Computed values

1. Nb2TiSiC4 (space group P3m1), +1.5% shear strain between [1-100] and [0001]: PET-OMat-S (machine-learned potential) ΔE vs. the undeformed cell 0.497 meV/atom, stress in shear 0.769 GPa
2. NiAs-type ScTe (space group P63/mmc), -1% biaxial strain in the (11-20) plane: OFR2 (remark: doubtful) mean carrier speed at the Fermi energy 3.024 10⁵ m/s